DFT results

| Compound | Space group | Method | Result |
|---|---|---|---|
| Th4GeTe4 | C2/m | r2SCAN+rVV10 | occupied Ge 4p band center relative to the Fermi level -2.18 eV; n(Te 5s) per atom summed over filled states 1.6; occupied Te 5s band center relative to the Fermi level -11.75 eV; n(Te 5p) per atom summed over filled states 4.3; occupied Te 5p band center relative to the Fermi level -3.46 eV |
| BiSn4TeSe2 | P2/m | r2SCAN+rVV10 | occupied Se 4p band center relative to the Fermi level -3.30 eV |
| PbNb5Se8 | C2/m | r²SCAN | occupied Se 4p band center relative to the Fermi level -4.05 eV |
| GeIrS3 | P2_1/m | r2SCAN+rVV10 | occupied S 3p band center relative to the Fermi level -4.06 eV |
| Ba3LaS4 | Cmmm | r2SCAN+rVV10 | occupied S 3p band center relative to the Fermi level -3.88 eV |
| NaNpPd2P2 | P-3m1 | r²SCAN | occupied P 3p band center relative to the Fermi level -3.17 eV |
| YFeCoP2 | I-4m2 | r²SCAN | occupied P 3p band center relative to the Fermi level -5.14 eV |
| GeVSe3 | P2_1/m | r2SCAN+rVV10 | occupied Se 4p band center relative to the Fermi level -3.07 eV |
| BaIn3Bi4 | C2/m | r2SCAN+rVV10 | occupied Bi 6s band center relative to the Fermi level -10.73 eV; n(Bi 6p) per atom summed over filled states 3.3; occupied Bi 6p band center relative to the Fermi level -2.55 eV |
| Th6Sb3AsP2 | C2/m | r2SCAN+rVV10 | occupied Sb 5p band center relative to the Fermi level -2.66 eV; n(As 4s) per atom summed over filled states 1.4; occupied As 4s band center relative to the Fermi level -11.15 eV; n(As 4p) per atom summed over filled states 3.6; occupied As 4p band center relative to the Fermi level -3.29 eV; n(P 3p) per atom summed over filled states 3.6 |
| Yb3InC | Pm-3m | r²SCAN | occupied In 5p band center relative to the Fermi level -1.06 eV; n(C 2p) per atom summed over filled states 3.2; occupied C 2p band center relative to the Fermi level -1.74 eV |
| RbLiSnSb2 | I-4m2 | r2SCAN+rVV10 | occupied Sb 5s band center relative to the Fermi level -8.77 eV; n(Sb 5p) per atom summed over filled states 3.9; occupied Sb 5p band center relative to the Fermi level -1.95 eV |